Computed values

Q: What does PET-OMAD-S+D3(BJ) (machine-learned potential) give for ordered InSe0.5S0.5 (P3m1)?
A: The lowest zone-center optical phonon frequency (negative if imaginary) is 25.97 cm^-1.

Task: estimate the PBEsol result for Au2O3I (R-3m) (at 12 GPa).
Answer: volume change -12.91 %

Task: estimate the PBE result for ZnCuSi2 (Pmn21) (remark: doubtful: it includes the strain energy of another functional's geometry).
Answer: ΔEf 0.2 eV atom⁻¹

Q: What does PET-OMat-S (machine-learned potential) give for TaWCN (P4/mmm)?
A: The elastic stiffness constant C44 is 89.07 GPa, the Poisson's ratio (Hill) is 0.336, the longitudinal sound velocity vl (polycrystalline) is 5.671 km/s, the transverse sound velocity vt of the polycrystalline aggregate is 2.818 km/s and the ΘD (elastic) is 426.8 K.